{"compound": "Ti3Pt2Ga3", "space_group": "P-62m", "method": "r2SCAN meta-GGA", "plasma frequency [eV]": 3.18, "rms Fermi velocity [×10⁵ m/s]": 4.03, "resistivity times mean free path [×10⁻¹⁶ Ω m²]": 22.0, "lowest plasma frequency [eV]": 3.04, "highest plasma frequency [eV]": 3.43, "resistivity times mean free path along best axis [×10⁻¹⁶ Ω m²]": 19.5}
{"compound": "Mg4In7Ga", "space_group": "P-1", "method": "r2SCAN meta-GGA", "plasma frequency [eV]": 6.76, "rms Fermi velocity [×10⁵ m/s]": 10.3, "resistivity times mean free path [×10⁻¹⁶ Ω m²]": 11.7, "lowest plasma frequency [eV]": 6.50, "highest plasma frequency [eV]": 6.91, "resistivity times mean free path along best axis [×10⁻¹⁶ Ω m²]": 11.0}